Task: estimate the DD-PBE0 on HSE06 geometries result for Ga_As in cubic GaAs (charge +1, spin 3/2, about Td symmetry, nucleus: As with 4 Ga at 2.45 to 2.46 Å, 6.94 Å from the atom with the most spin, mean of 12 alike) (remark: the ground state is unsure; the isotropic part lacks core polarization).
Answer: isotropic ⁷⁵As hyperfine coupling a -0.44 MHz and axial ⁷⁵As hyperfine coupling b (A∥ = a + 2b) 0.68 MHz

Q: What does DFT-HSE06 give for As_Si-Al_Si in α-quartz SiO2 (charge +1, spin 1/2, about C1 symmetry, nucleus: As with 4 O at 1.65 to 1.68 Å, part of the defect, 4.05 Å from the atom with the most spin) (remark: HSE06, which gave the structure, may spread the hole too far; the isotropic part lacks core polarization; in a test radical the isotropic part was over 25% off the all-electron value)?
A: The isotropic ⁷⁵As hyperfine coupling a is -1.31 MHz and the axial ⁷⁵As hyperfine coupling b (A∥ = a + 2b) is 0.16 MHz.